DFT results

LaPd7 (Fm-3m), neutral La interstitial, 32-atom cell, Pd-rich by r2SCAN+SOC (remark: doubtful: it includes the strain energy of another functional's geometry) -> ΔEf 5.49 eV
PtAu4Ag (Cmc21), neutral Ag vacancy, 36-atom cell, from the pure elements by PET-OMAD-S (machine-learned potential) -> ΔEf 0.94 eV
ordered In₀.₈₇₅Ga₀.₁₂₅Se, neutral selenium vacancy defect (Vac_Se) (site 1 of 4) in a sheet, supercell size: 32 atoms, reference: pure elements by GGA-PBEsol -> ΔEf 2.53 eV
La₂O₉Sc₂Y₂ (#8), neutral oxygen vacancy defect (Vac_O) (site 6 of 9), supercell size: 30 atoms, reference: pure elements by r2SCAN+rVV10 -> ΔEf 6.59 eV
Hf₂Pd₉Zr (#123), neutral palladium vacancy defect (Vac_Pd) (site 4 of 4), supercell size: 24 atoms, reference: pure elements by SOGGA (remark: doubtful: it includes the strain energy of another functional's geometry) -> ΔEf 2.75 eV
AuGaTe₂ (#1), neutral gold antisite on the gallium site (Au_Ga) (next to 1 Au and 4 Te), supercell size: 32 atoms, reference: pure elements by BLYP (remark: doubtful: it includes the strain energy of another functional's geometry) -> ΔEf 0.95 eV
CaITeTl (#160), neutral calcium vacancy defect (Vac_Ca), supercell size: 28 atoms, reference: pure elements by HSE (remark: doubtful: it includes the strain energy of another functional's geometry) -> ΔEf 5.60 eV
Ag₃Al₄MgSr₂ (#115), neutral native silver interstitial (Agᵢ), supercell size: 30 atoms, reference: pure elements by HSE (remark: doubtful: it includes the strain energy of another functional's geometry) -> ΔEf 1.24 eV
LaMg₉Rh₃ (#2), neutral rhodium antisite on the magnesium site (Rh_Mg) (next to 8 Mg and 2 Rh), supercell size: 26 atoms, reference: pure elements by rev-vdW-DF2 (remark: doubtful: it includes the strain energy of another functional's geometry) -> ΔEf -0.72 eV
B₃N₂P (#21), neutral phosphorus antisite on the boron site (P_B) (next to 3 N and 1 P), supercell size: 24 atoms, reference: pure elements by PET-MAD-S 1.6+D3(BJ) (machine-learned potential) -> ΔEf 3.82 eV
MnS₂Zr₆ (#157), neutral manganese antisite on the sulfur site (Mn_S), supercell size: 27 atoms, reference: pure elements by MACE-MPA-0 (machine-learned potential) -> ΔEf 2.82 eV
As₄Ga₆NP (#8), neutral arsenic antisite on the gallium site (As_Ga) (site 4 of 6), supercell size: 36 atoms, reference: pure elements by r²SCAN -> ΔEf 1.65 eV
Hf₂Pt₉Ta (#123), neutral hafnium vacancy defect (Vac_Hf), supercell size: 24 atoms, reference: pure elements by r²SCAN -> ΔEf 3.08 eV
Ni₄RhTa (#216), neutral tantalum antisite on the nickel site (Ta_Ni), supercell size: 24 atoms, reference: pure elements by GGA-PBEsol -> ΔEf 0.34 eV
Si2GeSn (P-3m1), neutral Si vacancy (next to 1 Ge and 3 Sn), 32-atom cell, from the pure elements by r²SCAN -> ΔEf 1.53 eV
Si4C3Ge (Amm2), neutral Si vacancy (next to 2 C), 32-atom cell, from the pure elements by MACE-MPA-0 (machine-learned potential) -> ΔEf 0.54 eV